First-principles data

[PBEsol on r²SCAN+rVV10 geometries] RP-structured Ca2ZrO4, stress-free, space group Pbca, the ideal Ruddlesden-Popper cell's axes a ≤ b (remark: not checked against measurements): avg. O Born effective charge (BEC, aa component) = -2.58 e, site-averaged b-axis Born effective charge of oxygen = -2.58 e, average Born effective charge of O along the c axis = -2.47 e
[scalar-relativistic r²SCAN] isolated neutral Ti–Pt diatomic system, lowest electronic state found, classical scattering by the repulsive part of the potential, Pt striking Ti at rest, by laboratory energy (remark: not checked against measurements): nuclear stopping cross section per target atom at a projectile energy of 508 eV = 659 eV Å², nuclear stopping cross section per target atom at a projectile energy of 1523 eV = 1300 eV Å², nuclear stopping cross section per target atom at a projectile energy of 5076 eV = 2480 eV Å², nuclear stopping cross section per target atom at a projectile energy of 15227 eV = 4020 eV Å²
[rev-vdW-DF2] reaction CH2CHCCH2* + O* → CH2CCHCH* + OH* on the Ru(10-15) surface: C–H distance in the transition state, breaking bond = 1.35 Å, TS H···O distance (bond formation) = 1.27 Å, imaginary frequency of the transition state (magnitude, rigid slab) = 1373 cm^-1, transition-state net Bader charge of the adsorbate = -1.47 e, zero-point vibrational energy correction to the forward reaction barrier = -0.16 eV
[r²SCAN-D4//ωB97X-D3(BJ)] gaseous MoOClBr, name: bromochlorooxomolybdenum (remark: the singlet is spin-contaminated, so the true gap is probably about twice this): E(singlet) − E(triplet) = 0.18 eV
[r²SCAN + Boltzmann transport with a constant relaxation time] anti-CdI2-type Ti2O (space group P-3m1), r2SCAN structure (remark: this method missed its lab check on Hall coefficients for a constant mean free path; a component's sign depends on the scattering that is assumed): ordinary low-field Hall coefficient R_H for B ∥ a at 295 K (negative for electrons) = -4.26 ×10⁻¹⁰ m³/C, ordinary Hall coefficient R_0 in the low-field limit (T = 295 K, H ∥ c, negative for electrons) = -2.14 ×10⁻¹⁰ m³/C, low-field ordinary Hall constant at 295 K, averaged over field directions (positive if hole-like) = -3.55 ×10⁻¹⁰ m³/C
[DFT (r2SCAN)] low-density a-InGaZnO4 model with ρ = 4.75 g·cm⁻³, O atom (bonded to 3 In; 3.88 Å from the defect) at interstitial H (charge +1; as a hydroxyl; nearest metals In at 2.6 Å, In at 2.6 Å, Zn at 3.7 Å, Zn at 3.7 Å and Zn at 3.8 Å) (remark: not checked against measurements; a learned potential made the glass; without the cell's charged background, about 0.2 eV higher per unit of positive charge; with the core hole its sign may differ): initial-state O 1s core-level binding energy shift relative to the O average in the defect-free film = 0.22 eV, initial-state chemical shift of the O 1s XPS binding energy from the same atom's defect-free value = -0.01 eV
[ωB97M-V//ωB97X-D3(BJ)] gas-phase DEA channel Y(OH)2 + e⁻ → Y(OH) + OH⁻ (remark: not checked against measurements): thermochemical threshold at 0 K = 3.14 eV
[DFT (r2SCAN)] Ru substituting for Al at the coincidence interface of RuAl(110) with Ti-terminated TiN(111), one antisite atom per 1.64 nm², matched at 13:21 surface cells, rotated by 11.3°, TiN strained by 1.7% and -1.2% (remark: not checked against measurements; an idealized interface, with no sites tried inside the TiN; the conductor would break within itself first): free-surface segregation energy in RuAl, antisite on the RuAl fracture surface, referenced to a bulk substitutional site (negative if bound) = -0.15 eV
[PBEsol on r²SCAN+rVV10 geometries] isolated slab with 4 metal-atom layers built from bulk ferroelectric Pca21 Hf0.5Zr0.5O2 in the (001) orientation, polar axis c, Hf and Zr in alternate planes, 1×2 cell, with 1 × (O²⁻ added on the positive face and O²⁻ taken off on the negative face) per 53 Å² cell (remark: not checked against measurements): parent bulk phase energy with the monoclinic (P21/c) bulk set to zero = 55.8 meV per cation
[r²SCAN+rVV10] Cl-covered Ge(110), reaction P(SiH3)3(g) + Cl* → P(SiH3)2* + SiH3Cl(g) (exchange with a surface group; the two bonds swap partners) at a surface Ge atom, 1.36 nm² cell (remark: not checked against measurements; includes the strain of a crowded layer): E_a (relative to the adsorbed state) = 2.35 eV, transition-state energy relative to the separated reactants = 1.96 eV, ΔE‡_rev (adsorbed products) = 0.17 eV
[r²SCAN on HSE06 geometries] quartz (silica) (space group #154), O-Sn pair (O_i–Sn_Si), charge +1, spin 1/2, about C1 symmetry, nucleus: Si with 4 O at 1.60 to 1.62 Å, 4.33 Å from the atom with the most spin (remark: the isotropic part lacks core polarization): ²⁹Si isotropic hyperfine coupling constant = 0.86 MHz, anisotropic ²⁹Si hyperfine constant b (A∥ = a + 2b) = -0.17 MHz
[r²SCAN+rVV10] isolated slab with 8 metal-atom layers built from bulk ferroelectric Pca21 ZrO2 in the (011) orientation, polar axis c, with 1 × (O replaced by N on the positive face and H⁺ added on the negative face) per 38 Å² cell (remark: not checked against measurements): average cation Bader charge in cation layer 7 (counted from the positive polar surface) = 2.69 e, average cation Bader charge in cation layer 8 (counted from the positive polar surface) = 2.62 e
[DD-RSH-CAM] wurtzite BeO (space group P63mc), Co on Be's site (remark: less sure for a partly filled d or f shell; the host's gap may be too wide; this method missed its lab check): (+/0) CTL above the VBM = 3.25 eV, (+/0) CTL below the CBM = 8.42 eV, (0/−) CTL above the VBM = 9.04 eV, (0/−) CTL below the CBM = 2.64 eV, (−/2−) CTL above the VBM = 10.76 eV, (−/2−) CTL below the CBM = 0.91 eV
[r²SCAN on r²SCAN+rVV10 geometries] Si27C18O45H54 model of porous organosilicate glass (SiCOH) with two methyls for every three silicon atoms, one Cl2 molecule, at one cell's lowest site, centred 3.02 Å from the nearest atom of the undisturbed glass, closest contact Cl to O 2.69 Å (remark: not checked against measurements; the glass is a bond-switching model; for the intact gas, which may also react with the glass): dissolution energy (referenced to the free gas, negative if favorable) = -0.22 eV
[r²SCAN+rVV10] layered hexagonal phase of GaN with a boron cation fraction of 25%, constrained to stay flat, stress-free, one quasi-random Ga36B12N48 cell: Ga effective coordination number = 3.3, mean interatomic distance from Ga to its bonded neighbors = 1.890 Å, B effective coordination number = 2.9, mean interatomic distance from B to its bonded neighbors = 1.493 Å, N effective coordination number = 2.3, mean interatomic distance from N to its bonded neighbors = 1.668 Å
[DFT-PBEsol] antiperovskite La3PbC, r2SCAN structure: Sharvin conductance per unit area through the (001) plane = 0.284 ×10¹⁵ S/m², Sharvin conductance per unit area through the (110) plane = 0.290 ×10¹⁵ S/m², Sharvin conductance per unit area through the (111) plane = 0.297 ×10¹⁵ S/m²
[harmonic transition-state theory on RPBE//rev-vdW-DF2] CH(a) → C(a) + H(a) over the Ni/Si-terminated NiSi(111) facet (remark: the surface itself rearranges): base-10 logarithm of the per-site reverse rate constant in s⁻¹ at 300 °C and unit coverages = 2.1
[PBEsol ΔSCF on r²SCAN+rVV10 geometries] clean C54-TiSi2(001) slab, surface Si atom (bonded to 3 Si and 4 Ti, and to C of the adsorbate; 0.2 Å above the adsorbate-free surface's top heavy atom) beside intact adsorbed acetylacetone (enol), coverage 0.64 per nm² (remark: its lab check passed, but had no case like this; the thin slab distorts; the surface is metastable, as it has a lower form): BE(Si 2p3/2) relative to the Fermi edge with single-line experimental calibration = 99.57 eV, binding energy offset of the silicon 2p3/2 photoemission peak from the substrate's own peak = 0.41 eV
[DFT (r2SCAN)] a-InGaZnO (In:Ga:Zn = 2:1:1), O atom (bonded to 1 Ga and 2 Zn; to 1 Ga and 3 Zn without the defect; 2.71 Å from the defect) at an O vacancy holding one H (charge +1; as H on metal; the missing O was bonded to 1 Ga and 2 Zn; nearest metals Ga at 1.9 Å, Zn at 2.0 Å, Zn at 2.8 Å, Zn at 3.0 Å and Zn at 3.3 Å) (remark: not checked against measurements; a learned potential made the glass; without the cell's charged background, about 0.2 eV higher per unit of positive charge; with the core hole its sign may differ): initial-state O 1s core-level binding energy shift relative to the O average in the defect-free film = 0.11 eV, initial-state chemical shift of the O 1s XPS binding energy from the same atom's defect-free value = 0.23 eV
[r²SCAN ΔSCF] zinc oxide, vacancy-S pair (V_O–S_O), charge 0, atom: S with 4 Zn at 2.24 to 2.27 Å, part of the defect (remark: such values missed their lab check, which had only other elements): ΔE_B(S 2p) relative to S_O (q = 0) = -0.01 eV, initial-state term of ΔE_B(S 2p) (reference: S on the O site, defect charge 0) = 0.08 eV, final-state component of the S 2p CLS (vs. S_O with q = 0) = -0.09 eV
[DD-PBE0 on HSE06 geometries] β-Ga2O3 (space group C2/m), interstitial Ga, charge +2, spin 1/2, about Cs symmetry, nucleus: O with 3 Ga at 1.85 to 1.98 Å, 2.94 Å from the atom with the most spin, mean of 2 alike (remark: this charge is never the stable one): isotropic ¹⁷O hyperfine constant A_iso = -88.7 MHz, anisotropic ¹⁷O hyperfine coupling constant b (A∥ = a + 2b) = -13.3 MHz, oxygen-17 quadrupole coupling constant (QCC) = 5.89 MHz, Voronoi atomic spin population ρ = 0.087 electrons
[hybrid DFT (HSE06)] w-GaN with 12.5% Ge and 4.17% compensating vacancies on the cation sublattice, stress-free, one quasi-random Ga40Ge6N48 cell (remark: not checked against measurements): low-frequency dielectric constant for E ⊥ c, clamped cell = 9.45, ε_zz (static, z ∥ c) at constant strain = 10.49
[RPBE] Zr substituting for Al at the Σ5 (310)[001] symmetric tilt grain boundary in NiAl with the CsCl structure, one solute atom per 0.78 nm² (remark: not checked against measurements): change in ideal work of separation per segregant atom, Rice-Wang thermodynamic model, segregant remaining at its as-fractured site (negative if embrittling) = 0.26 eV
[ωB97M-V/C-PCM//B3LYP-D4] rupture of the Si–N linkage upon HF2⁻ attack on Si(NH2)2F–NHSiH3 (a molecular model of silicon nitride) in aqueous media, no further explicit waters, etchant at 1 mol/L, associative path (remark: this method missed its lab check; with so few waters the separated reactants lie too high, so the etchant seems too reactive): G_rel of the product complex (25 °C, reference: infinitely separated reactants) = -48.5 kJ/mol
[rev-vdW-DF2] the sublimation La2(C4H14NSi2)6(s) → La2(C4H14NSi2)6(g) (C4H14NSi2 has SMILES C[SiH](C)[N-][SiH](C)C), molecular crystal, space group P-1, 2 formula units per primitive cell (remark: this method missed its lab check on differences between like compounds): ZPE correction to the sublimation energy = -3.2 kJ/mol
[DFT (r2SCAN)] amorphous In-Zn oxide (In:Zn = 5:1), In atom (bonded to 6 O; 3.35 Å from the defect) at an O vacancy holding one H (charge +1; as H on metal; the missing O was bonded to 4 In; nearest metals In at 2.2 Å, In at 2.3 Å, In at 2.5 Å, In at 2.7 Å and Zn at 2.9 Å) (remark: not checked against measurements; a learned potential made the glass; without the cell's charged background, about 0.2 eV higher per unit of positive charge; with the core hole its sign may differ): initial-state In 1s core-level binding energy shift relative to the In average in the defect-free film = -0.07 eV, initial-state chemical shift of the In 1s XPS binding energy from the same atom's defect-free value = -0.07 eV
[LAK on r²SCAN geometries] InP (F-43m) at a substitutional Ge doping level of 6.1×10²⁰ cm⁻³ (P-site dopant fraction x = 3.12%), periodic array of neutral dopants, at the undoped r2SCAN+rVV10 lattice, no spin-orbit coupling (remark: not checked against measurements): spectral weight retained by the unfolded band at E_F = 64 %, Ge-projected weight of the band at E_F = 14 %, projected weight of the undoped band on the atom to be replaced, at the Fermi surface = 2.3 %
[r²SCAN+rVV10//rev-vdW-DF2] the reaction Ti(cyclo[CCHCHCHCHCH])* → Ti* + cyclo[CCHCHCHCHCH]* on N/Ti-terminated TiN(100) (remark: the same calculation in rev-vdW-DF2 missed its lab check; no saddle was found on the path; the top lies below the separated reactants or products): energy barrier of the proposed pathway from the adsorbed reactant = 1.70 eV
[r²SCAN+rVV10 on r²SCAN geometries] isolated La atom dissolved in a-SiOC (9% C, no H), Fermi level at mid-gap (remark: not checked against measurements; the glass is a bond-switching model): energetically favoured charge state = 1 e
[PW6B95-D3(BJ)//ωB97X-D3(BJ)] ligand-exchange intermediate for Rh(CH2CHCH2)(CO)2(g) + AlCl3(g) → RhCl(CO)2(g) + Al(CH2CHCH2)Cl2(g), singlet, with both the old and the new bonds (remark: not checked against measurements): relative enthalpy at 298 K (vs. separated reactants) = -65.4 kJ/mol
[scalar-relativistic LDA] isolated neutral Ne–Ru diatomic system, lowest electronic state found, relative to the separate atoms (remark: not checked against measurements): V(r = 3 Å) = -0.033 eV
[PBEsol (partly with r²SCAN force constants) + T-matrix and Boltzmann transport] rutile tin dioxide (space group #136), Sn-site Sc (Sc_Sn), charge -1, no free-carrier scattering, 1e20 defects/cm³, averaged over directions (remark: the same calculation in r2SCAN missed its lab check on dopants that give free carriers; the defect's scattering is probably a little low): κ_L reduction at room temperature = 10 %, Δ(1/κ) at room temperature = 3.0 m K/kW